Formula, Symmetry, System, Functional, Remark, Result
Na2UI6, R-3, "two-dimensional structure, 1 monolayer", r2SCAN+SOC, -, maximum local spin moment 2.115 μ_B; largest orbital moment magnitude on any atom 1.025 μ_B
ordered Sr0.5Ca0.5TiF6, R-3m, -, optB88-vdW, doubtful: it includes the strain energy of another functional's geometry, formation enthalpy -3.80 eV per atom